Calculated properties

HSE06 + Boltzmann transport with a constant mean free path run on Ga2PtLi (Fm-3m), r2SCAN structure (remark: the same calculation in r2SCAN missed its lab check) finished: apparent carrier density from the size of the mean Hall coefficient at 295 K = 2.55 ×10²² cm⁻³, Hall mobility at 295 K per nm of mean free path = 2.25 cm²/(V s)
r²SCAN+rVV10 with HSE06 band edges run on zinc telluride, Ni_i, in the growth that favours it most, with chemical potentials relative to the elements of 0 eV for Ni (remark: a lower state may be missing; not checked against measurements) finished: formation energy with Fermi level at valence band top (charge +2) = 1.11 eV, formation energy with Fermi level at valence band top (charge +1) = 1.06 eV, formation energy with Fermi level at valence band top (charge 0) = 1.77 eV, formation energy with Fermi level at valence band top (charge -1) = 4.10 eV, formation energy with Fermi level at valence band top (charge -2) = 6.49 eV, formation energy with Fermi level in mid gap = 1.77 eV
r²SCAN run on gallium arsenide, magnesium interstitial migration, path: the lowest for long-range travel, charge +2 (remark: a rival form or path lies close; this method missed its lab check) finished: migration volume (positive if pressure raises the barrier) = 3.6 Å³, slope of the migration barrier with tensile biaxial strain in the (001) plane = -19 meV/%, slope of the migration barrier with tensile strain under uniaxial stress along [110] (minimum over orientations) = -25 meV/%, slope of the migration barrier with tensile strain under uniaxial stress along [110] (maximum over orientations) = 7 meV/%
CCSD(T)//ωB97X-D3(BJ) run on electron-induced loss of a singly charged fluorine cation from gas-phase CH2FCF2 leaving neutral CH2FCF and 2 free electrons, parent molecule: 1,1,2-trifluoroethyl radical (remark: not checked against measurements) finished: thermochemical threshold energy at 0 K = 21.86 eV
LAK on r²SCAN geometries run on amorphous InGaZnO4 (cooled at 3 K/ps), O atom (neighbours Ga at 1.85 Å (which has 4 O), In at 2.13 Å (6 O), In at 2.25 Å (5 O); 2.73 Å from the defect) at an O vacancy (charge +1; the missing O was bonded to 3 In; nearest metals In at 1.8 Å, In at 2.3 Å, In at 2.4 Å, Ga at 2.9 Å and Ga at 3.5 Å) (remark: not checked against measurements; a learned potential made the glass; it may ionize in a larger cell; this form is never the stable one in HSE06) finished: isotropic ¹⁷O hyperfine coupling = -81.0 MHz, principal ¹⁷O hyperfine value (smallest in size) = -70.0 MHz, principal ¹⁷O hyperfine value (middle in size) = -71.0 MHz, principal ¹⁷O hyperfine value (largest in size) = -100 MHz
r²SCAN+rVV10 run on Bi-substituted rutile TiO2 (16-f.u. supercell, 2 Bi_Ti, 1 oxygen vacancy), lowest arrangement found, stress-free, space group Cm, the ideal rutile cell's axes a ≤ b (remark: not checked against measurements; the rutile cell can't hold a distortion that may lower it; the cell is polar, so this may be a frozen ferroelectric's response; undoped rutile TiO2 comes out much too soft; includes local shifts around the defects) finished: ionic polarization from formal charges = 7.5 μC/cm²
r²SCAN run on monoclinic (P21/c) ZrO2 with Sm on 18.8% of the cation sites and compensating vacancies on 4.69% of the O sites, stress-free, one quasi-random Zr26Sm6O61 cell (remark: not checked against measurements; the polar phase is strongly distorted) finished: energy relative to the polar Pca21 phase = -1.8 meV per formula unit
scalar-relativistic r²SCAN run on neutral Mg atom interacting with a neutral Y atom in vacuum, lowest electronic state found finished: highest occupied orbital energy (0.5 Å apart) = -1.99 eV, highest occupied orbital energy (0.6 Å apart) = -3.26 eV, highest occupied orbital energy (0.7 Å apart) = -4.24 eV, highest occupied orbital energy (0.8 Å apart) = -3.89 eV, highest occupied orbital energy (0.9 Å apart) = -3.27 eV, highest occupied orbital energy (1 Å apart) = -3.18 eV
PBE0-D3(BJ) run on gas-phase reaction RuCp2 + NH3 → RuCp(NH2) + CpH (remark: not checked against measurements) finished: reaction enthalpy at 298 K = 298.2 kJ/mol, reaction entropy at 298 K and 1 bar = 67 J/(mol K)
ωB97M-V//ωB97X-D3(BJ) run on gaseous SnH3(NEt2), name: (diethylamido)trihydridotin (remark: not checked against measurements; the ion is at best metastable) finished: adiabatic electron affinity = -0.22 eV, anion vertical detachment energy = 1.29 eV
LAK run on RbTe6 (C2/c), r2SCAN structure, axes b < a < c (remark: without dispersion, so weakly bound layers or chains may lie too far apart) finished: product ρλ of resistivity and mean free path (constant mean free path, from the conductivity's mean over directions) = 40.7 ×10⁻¹⁶ Ω m²
CCSD(T)//ωB97X-D3(BJ) run on electron-induced loss of a singly charged hydrogen cation from gas-phase SiH2(OH) leaving neutral SiH(OH) and 2 free electrons (remark: not checked against measurements) finished: thermochemical threshold energy at 0 K = 15.94 eV
PBEsol ΔSCF on r²SCAN+rVV10 geometries run on β-Si3N4(0001) (6.0 NH2/nm², 6.0 NH/nm²), Hf atom (in H6HfN3; bonded to 3 N, and to 3 N of the surface) of the adsorbed product of the step N-HfCl(NH2)2* + NH3 → N-Hf(NH2)3* + HCl (earlier: HfCl4 binds at N-H and loses Cl as HCl, then NH3 replaces the grafted group's Cl with NH2, releasing HCl (twice)), coverage 0.67 per nm² (remark: not checked against measurements; the product may have lower forms; less sure for a transition metal in a compound) finished: core-level Hf 4f7/2 binding-energy shift (relative to Hf bonded to 4 Cl in gaseous HfCl4) = -5.03 eV
optB88-vdW//r²SCAN+rVV10 run on OH-terminated amorphous SiO2 (4.1 OH nm⁻²), reaction O-H* + MoO2Cl2 → O-MoO2Cl* + HCl at a full inhibitor layer of bis(dimethylamino)dimethylsilane (bound by SiMe2(NMe2)2 + H* → SiC4H12N* + C2H7N; 2.1 per nm²), less one molecule per cell,, 1.45 nm² cell (remark: not checked against measurements; one patch of a glass that a learned potential made; the reference layer relaxed to a lower form; the slab has a lower form) finished: reaction energy (from the separated reactants to the adsorbed products) = -0.11 eV, reaction energy (from the separated reactants to the separated products) = 0.24 eV
detailed balance with unit sticking on rev-vdW-DF2 run on SiH3CH2CHCH2 adsorbed on Ni-terminated δ-Ni2Si(100) (axes b < a < c) (remark: this method missed its lab check on binding energies) finished: log10 of the desorption rate constant in s⁻¹ (200 °C) = -10.2, log10 of the desorption rate constant in s⁻¹ (300 °C) = -5.1, log10 of the desorption rate constant in s⁻¹ (400 °C) = -1.5
r²SCAN+rVV10 run on wurtzite Al0.67Sc0.33N(0001) film sandwiched between Ti-terminated TiN(111) electrodes under short-circuit conditions, 8 cation planes thick, ordered alloy with zigzag chains of the rarer cation, at +1% biaxial strain, rock-salt TiN strained to fit the film, abrupt single-domain model, planes counted from the interface that the polarization points away from (remark: not checked against measurements) finished: out-of-plane polar cation-anion offset in cation plane 1 = 0.61 Å, out-of-plane polar cation-anion offset in cation plane 2 = 0.50 Å, out-of-plane polar cation-anion offset in cation plane 3 = 0.50 Å, out-of-plane polar cation-anion offset in cation plane 4 = 0.51 Å, out-of-plane polar cation-anion offset in cation plane 5 = 0.51 Å, out-of-plane polar cation-anion offset in cation plane 6 = 0.51 Å
RPBE//r²SCAN+rVV10 run on fluorinated (-111) surface of monoclinic ZrO2 with 18.0 F atoms per nm², reaction Zr* + NH3(g) → Zr(NH3)* at a top Zr atom (originally bonded to already come out onto the surface, 6.4 Å from its site, and has 6 F), in a rebuilt form of the surface, 1.33 nm² cell (remark: not checked against measurements; includes a rearrangement of the surface; the surface has many rebuilt forms, and lower ones may exist; the surface is metastable, as it has a lower form) finished: reaction energy of the ligand's uptake = 0.42 eV
PBEsol on HSE06 geometries run on hexagonal lanthanum oxide (P-3m1), (V_O–H_i) defect complex, charge -2, spin 3/2, on the O site with 4 La at a mean 2.39 Å, about C3v symmetry, nucleus: La with 7 O at 2.35 to 2.86 Å and 1 H at 2.44 Å, 6.07 Å from the atom with the most spin (remark: hardly checked against measurements for such a metal; the ground state is unsure; the orbital term is left out, and may be large; the isotropic part lacks core polarization) finished: isotropic ¹³⁹La hyperfine coupling a = 11.5 MHz, axial ¹³⁹La hyperfine coupling b (A∥ = a + 2b) = 1.89 MHz
r²SCAN run on Ta at the Σ17 (530)[001] STGB in bcc Mo, substituting for Mo 3.6 Å from the boundary plane, one solute atom per 0.87 nm² (remark: this method missed its lab check) finished: segregation energy from a substitutional site in bulk Mo (negative if bound) = 0.17 eV
RPBE//r²SCAN+rVV10 run on a-Al2O3 surface, no adsorbates, reaction Al* + Ga(CH3)3(g) → [1 Ga in Al's place]* + Al(CH3)3(g) at a top Al atom (originally bonded to 3 O), 1.11 nm² cell (remark: not checked against measurements; one patch of a glass that a learned potential made) finished: reaction energy of the conversion = 2.02 eV
PBEsol on HSE06 geometries run on cubic Y2O3 (Ia-3), vacancy of O next to a vacancy of O, charge +1, spin 1/2, about C2 symmetry, nucleus: Y with 5 O at 2.18 to 2.30 Å, 3.62 Å from the atom with the most spin, mean of 2 alike finished: net spin on the atom (in its Voronoi cell) = 0.118 electrons
r²SCAN+rVV10 run on Si(110), with one H on each top Si atom, etch step (*Si)(*SiH)SiF2 + F(g) → (*SiH)SiF3 + *Si• (F• breaking the Si-Si back bond; once the site has reacted with 1 HF), 1.25 nm² cell finished: zero-point correction to the reaction energy (from the separated reactants to the product) = 0.07 eV
ωB97M-V/SMD//B3LYP-D4 run on process HF + SiH(GeH3)(SiH3)2 → SiF(GeH3)(SiH3)2 + H2 in the aqueous phase, undissociated molecules at 1 mol/L in pure water, no explicit solvent (remark: checked against only a few measurements; the continuum hydrates HF too weakly) finished: Gibbs energy of reaction at 25 °C = -67.3 kJ/mol, electronic energy of reaction = -62.5 kJ/mol
rev-vdW-DF2//r²SCAN+rVV10 run on fluorinated anatase TiO2(101), with 5.2 terminal F and 5.2 bridging F per nm², etch step *TiF2 + HCl(g) → *TiF2-Cl + H (on 1 F) (HCl splitting its H-Cl bond), 1.16 nm² cell (remark: not checked against measurements; other bonds change too; the product isn't quite the equation's) finished: reverse barrier = 0.78 eV
ωB97X-D3(BJ) run on gaseous GeMe(SiH3)⁻, doublet, anion of: methyl(silyl)germanium finished: Hirshfeld charge on the Ge atom = -0.36 e, Hirshfeld charge on the methyl ligand = -0.27 e, Hirshfeld charge on the silyl ligand = -0.36 e, Hirshfeld spin population on the Ge atom = 0.78, Hirshfeld spin population on the methyl ligand = 0.07, Hirshfeld spin population on the silyl ligand = 0.15
scalar-relativistic PBE0 run on neutral Si atom interacting with a neutral Br atom in vacuum, lowest electronic state found, relative to the separate atoms (remark: not checked against measurements) finished: interaction energy (0.5 Å apart) = 1005.8 eV, interaction energy (0.6 Å apart) = 570.3 eV, interaction energy (0.7 Å apart) = 333.8 eV, interaction energy (0.8 Å apart) = 208.2 eV, interaction energy (0.9 Å apart) = 136.6 eV, interaction energy (1 Å apart) = 92.04 eV
r²SCAN+SOC + Boltzmann transport run on Nb2SnC MAX phase (P63/mmc) (remark: the same calculation in r2SCAN missed its lab check) finished: electron mean free path at 295 K, as ρλ over the phonon-limited resistivity (along a) = 6.85 nm, electron mean free path at 295 K, as ρλ over the phonon-limited resistivity (along c) = 5.82 nm, current-weighted electron mean free path at 295 K (along a) = 7.24 nm, current-weighted electron mean free path at 295 K (along c) = 6.35 nm
a collision-limit estimate on ωB97M(2)//PBE0-D3(BJ) run on gas-phase reaction InCpMe2 → InCpMe + Me (remark: not checked against measurements) finished: log10 of an upper bound on the high-pressure rate constant in s⁻¹ (200 °C) = -8.9, log10 of an upper bound on the high-pressure rate constant in s⁻¹ (300 °C) = -4.0, log10 of an upper bound on the high-pressure rate constant in s⁻¹ (400 °C) = -0.6
r²SCAN+rVV10 run on thiophene adsorbed on bare α-MoO3(010), coverage 0.77 per nm², intact (remark: the gap nearly closes, so it's sensitive to the cell and method) finished: shortest nonbonded distance from adsorbate S to surface O = 3.11 Å
RPBE//r²SCAN+rVV10 run on Si0.5Ge0.5(100)-(2×1) with its dimer atoms each bearing one H, etch step (*Ge)2(*SiH)GeH + H2O2(g) → (*Ge)(*SiH)GeH(OH) + *Ge(OH) (H2O2 breaking the Ge-Ge back bond), 1.22 nm² cell (remark: r2SCAN+rVV10 missed its lab check on barriers; a higher saddle may lie on the way; a lower path may exist; a structure isn't fully relaxed; one random arrangement of the alloy; other bonds change too; the etchant has already bound at the start; the saddle covers only part of the step; the saddle may be that of another motion) finished: reverse barrier (from an intermediate) = 4.90 eV
PBEsol run on Y-substituted AlN in the rocksalt structure (Y cation-site fraction 8.33%), stress-free, one quasi-random Al44Y4N48 cell (remark: the same calculation in r2SCAN+rVV10 missed its lab check) finished: energy relative to the wurtzite phase = 236.9 meV per formula unit
HSE06-D3(BJ)//r²SCAN+rVV10 run on H-passivated Si(001)-2×1, neutral Sn atom on Si's site, 2.36 nm² cell (remark: r2SCAN+rVV10 missed its lab check) finished: segregation energy from the ninth atomic layer to the top atomic layer (negative if favourable) = -0.07 eV, segregation energy from the ninth atomic layer to the second atomic layer (negative if favourable) = -0.12 eV, segregation energy from the ninth atomic layer to the third atomic layer (between the dimer rows) (negative if favourable) = -0.24 eV, segregation energy from the ninth atomic layer to the third atomic layer (under a dimer row) (negative if favourable) = 0.14 eV, segregation energy from the ninth atomic layer to the fourth atomic layer (between the dimer rows) (negative if favourable) = -0.19 eV, segregation energy from the ninth atomic layer to the fourth atomic layer (under a dimer row) (negative if favourable) = 0.20 eV